Compound  Space group  Method  Result
C$_{5}$HF$_{4}$N  No. 62  r²SCAN+rVV10  mean Bader charge (C) 0.77 e; mean Bader charge (H) 0.16 e; mean Bader charge (N) -1.33 e; mean Bader charge (F) -0.68 e
CH$_{2}$ClHgN$_{5}$  No. 14  r²SCAN+rVV10  bulk over shear modulus 2.75; longitudinal sound speed 3.62 km/s; transverse sound speed 1.79 km/s; mean sound speed 2.01 km/s; Debye temperature 262 K; minimum lattice thermal conductivity 0.77 W/(m K)